First-principles data

With r2SCAN+D3(BJ)-ATM, we obtain for a 2D slab of SbAsTe3 [Pnma, orthorhombic] (1 layer thick) an electron affinity of 4.07 eV.

With r2SCAN meta-GGA, we obtain for a neutral K-on-Rb antisite defect in Rb$_{2}$K$_{2}$OBr$_{2}$ [I4/mmm, no. 139] (35-atom simulation cell) a mean outward shift of the defect site's first shell of neighbours of -0.056 Å and a largest shift of a host atom of 0.109 Å.

With HSE06 hybrid DFT, we obtain for AuAl8(100) [I4/mmm, tetragonal] (t_film = 8.5 Å) (remark: doubtful: it includes the strain energy of another functional's geometry) a surface energy of 1.05 J/m2.

With DFT (PBEsol), we obtain for VNi2Al3(110) [P4/mmm, tetragonal] (t_film = 5.9 Å) (remark: doubtful) a surface energy of 1.94 J/m2.

With r2SCAN0, we obtain for the Ag_Ni defect in BaNiO3 [P6_3mc, hexagonal] (1 out of 6) (remark: doubtful: the run may have ended in a false, metastable or unconverged electronic or spin state) a computed widest gap near the Fermi level of 1.535 eV and a computed gap between filled and empty levels of 0.000 eV.

Calculations on NaLi3B4C4 [P-6m2] with GAM yield a density of states within about 0.4 eV of the Fermi level of 0.045 states/eV per atom, a shear modulus (Hill average) of 109.0 GPa, a Young's modulus (Hill average) of 261.0 GPa, an elastic constant C11 of 589.9 GPa, an elastic constant C12 of 76.45 GPa and an elastic constant C13 of -8.81 GPa.

With N12, we obtain for Ca2AsH [P4/nmm, tetragonal] a formation energy of -0.77 eV/atom.

With r2SCAN meta-GGA, we obtain for C substituting for B in a sheet of BSe (1 in 32) a work function of 3.43 eV.

Calculations on AlGa4N3As2 [P1, triclinic] with r2SCAN meta-GGA yield an electron effective mass of 0.12 m_e.

Calculations on Hf2TiGe2 [C2/m, monoclinic] with r2SCAN meta-GGA yield a density of states within about 0.4 eV of the Fermi level of 0.610 states/eV per atom.

Calculations on Ti6In2N [P-3m1, trigonal] with PET-OMat-S (machine-learned potential) (remark: doubtful: the cell is unstable against strain in DFT) yield an elastic constant C44 of 56.91 GPa, a Poisson's ratio (Hill average) of 0.285, a longitudinal speed of sound in a polycrystal of 5.675 km/s, a transverse speed of sound in a polycrystal of 3.110 km/s and an elastic Debye temperature of 406.5 K.

With rev-vdW-DF2, we obtain for HfZrPd4In2(11-20) [P-6m2, hexagonal] (t_film = 11.2 Å) (remark: doubtful: it includes the strain energy of another functional's geometry) a surface energy of 1.58 J/m2.